First-principles data

PET-OMat-S (machine-learned potential) predicts that RhIn3 (P42/mnm) (+2.25% biaxial strain in the (110) plane) has an atomic volume of 23.6 Å³/atom. EAM (force field) gives PdAu2 (Cmmm) an atomic volume of 16.2 Å³/atom. rev-vdW-DF2 predicts that MgV2O2F8 (#12) (+1% biaxial strain in the (001) plane) (remark: doubtful) has a harmonic mean of the directional hole effective masses of 8.920 m0. r2SCAN meta-GGA predicts that ZrTiVN3 (#156) has a DOS within ~0.2 eV of E_F of 0.514 states/eV per atom. DFT (PBEsol) gives Hf2Co6B (#225) (+1.5% biaxial strain in the (001) plane) a ΔE vs. the undeformed cell of 4.870 meV/atom and an average in-plane stress (tensile positive) of 4.701 GPa. WC gives AlGaSSe2 (#8) (Cm order with 71% unlike pairs) (remark: doubtful: it includes the strain energy of another functional's geometry) an E − E(Cc ordering) of -0.140 meV/atom. DFT (PBEsol) gives MnSe (#194) (spins up-down-up-down) a net magnetization of 0.00 μ_B/atom. EAM (force field) predicts that Cu4Al3 (#146) has an atomic volume of 12.8 Å³/atom. DFT (PBEsol) predicts that Ta2AlC MAX phase (P63/mmc) (at 5 GPa) has an atomic volume of 13.8 Å³/atom. DFT (PBEsol) gives BeCd2Se2Te (#156) an E_f of -0.49 eV atom⁻¹. SevenNet-0 (machine-learned potential) gives CoPd2Sb8 (#2) (remark: doubtful: it relaxed to a cell whose proportions differ from the given one's by over 8%; without LO-TO splitting) a highest optical phonon frequency at Γ of 194 cm^-1. r2SCAN+rVV10 gives Co4IrNiAl6 (#99) (remark: doubtful) a net magnetization of 0.09 μ_B/atom. DFT-LDA predicts that TiMoSe2Te2 (#156) (remark: doubtful: the average over energy may be far from the value at the Fermi level itself, and can even change the other way) has a DOS within ~0.2 eV of E_F of 0.374 states/eV per atom. rSCAN predicts that InGa2AlSb4 (#40) (remark: doubtful: it includes the strain energy of another functional's geometry) has an E − E(I-4 ordering) of 9.190 meV/atom. r2SCAN meta-GGA predicts that Cd2Ge2PAs3 (#5) has a harmonic mean of the directional hole effective masses of 0.067 m0. HSE06 hybrid DFT gives Si (#12) (+1.2% biaxial strain in the (010) plane) a calculated minimum direct energy gap of 1.351 eV, a harmonic mean of the directional hole effective masses of 0.260 m0, a ΔE vs. the undeformed cell of 3.823 meV/atom and an average in-plane stress (tensile positive) of 2.409 GPa. Measurements on unstrained Si (Fd-3m) find a smallest direct gap of 3.4 eV (298 K, at Γ). Measurements on unstrained Si (phase not stated) find a hole mass of 0.16 m_e (smallest effective mass).